DFT results

Compound & Space group & Case & Functional & Quadrupole coupling eQVzz/h of ⁶⁹Ga [MHz] & Field-gradient asymmetry η & Net spin on the atom (in its Voronoi cell) [electrons] & Net s spin on the atom (in its PAW sphere) [electrons] & Net p spin on the atom (in its PAW sphere) [electrons] & Net d spin on the atom (in its PAW sphere) [electrons] \\
\hline
wurtzite GaN & P63mc & Li on Ga's site next to interstitial H, charge 0, spin 1/2, about Cs symmetry, nucleus: Ga with 4 N at 1.94 to 1.95 Å, 3.53 Å from the atom with the most spin & hybrid DFT (HSE06) & -1.86 & 0.76 & -0.002 & -0.001 & -0.001 & 0.001 \\